Within PBEsol, AlMnSi in Pnma, orthorhombic is found to have a ΔH_f of -0.44 eV atom⁻¹.

Within r2SCAN+D3(BJ)-ATM, Ga₂MgSiO₆ in I4/m, tetragonal (remark: doubtful: it includes the strain energy of another functional's geometry) is found to have a ΔH_f of -2.05 eV atom⁻¹.

Sc3Ru2Zn in P4/mmm was studied in PBEsol, where its ΔH_f equals -0.52 eV atom⁻¹.

Within r2SCAN+SOC, ZnRhCuSi in F-43m is found to have a ΔH_f of -0.15 eV atom⁻¹.

Within PET-OMat-S+D3(BJ) (machine-learned potential), InLiC in F-43m, cubic is found to have a ΔH_f of 0.35 eV atom⁻¹.

Within PBEsol, Ag₂LaLiP₂ in P-3m1, trigonal is found to have a ΔH_f of -0.76 eV atom⁻¹.

Zn3AsClI2 in Pm was studied in PET-OMAD-S+D3(BJ) (machine-learned potential), where its ΔH_f equals -0.60 eV atom⁻¹.

Within r2SCAN+SOC, VZrHf₂N₄ in Pmm2, orthorhombic is found to have a ΔH_f of -1.61 eV atom⁻¹.

Within PET-MAD-S 1.6 (machine-learned potential), GeSi₅C₅Sn in P3m1, trigonal is found to have a ΔH_f of 0.16 eV atom⁻¹.

Within LDA, Y₄S₄TeSe in C2/m, monoclinic is found to have a ΔH_f of -2.07 eV atom⁻¹.

Sn2MoSiO6 in R3 was studied in rVV10, where its ΔH_f equals -1.90 eV atom⁻¹.

Within PBEsol, Ag₂CuCoBa₄N₂ in I4/mmm, tetragonal is found to have a ΔH_f of -0.33 eV atom⁻¹.

Within mBEEF, ZnMg₂STe₂ in Imm2, orthorhombic is found to have a ΔH_f of -0.96 eV atom⁻¹.

Within LAK, monoclinic wolframite NbScO₄ (remark: doubtful: it includes the strain energy of another functional's geometry) is found to have a ΔH_f of -3.35 eV atom⁻¹.

Sc₂CuLiSe₄ in I-42m, tetragonal was studied in optB88-vdW, where its ΔH_f equals -1.27 eV atom⁻¹.

PtHfS₄ in P-3m1, trigonal was studied in r2SCAN+D3(BJ), where its ΔH_f equals -1.20 eV atom⁻¹.

HfAlSi in Fdd2 was studied in PBEsol, where its ΔH_f equals -0.38 eV atom⁻¹.

PtCu4 in I4/m was studied in r²SCAN, where its ΔH_f equals -0.11 eV atom⁻¹.

Within SCAN, PtTa in P4/nmm, tetragonal (remark: doubtful: it includes the strain energy of another functional's geometry) is found to have a ΔH_f of -0.77 eV atom⁻¹.

AuY₂O₂ in I4/mmm, tetragonal was studied in MS0, where its ΔH_f equals -2.82 eV atom⁻¹.

InVTiC in P-6m2, hexagonal was studied in LDA, where its ΔH_f equals -0.63 eV atom⁻¹.

Mg₄S₃O₅ in R3, rhombohedral was studied in r²SCAN, where its ΔH_f equals -1.55 eV atom⁻¹.

HfCa₆O₈ in Fm-3m, cubic was studied in r2SCAN+rVV10, where its ΔH_f equals -3.41 eV atom⁻¹.

Within MACE-MPA-0 (machine-learned potential), HgCd₄O₅ in I4/m, tetragonal is found to have a ΔH_f of -0.97 eV atom⁻¹.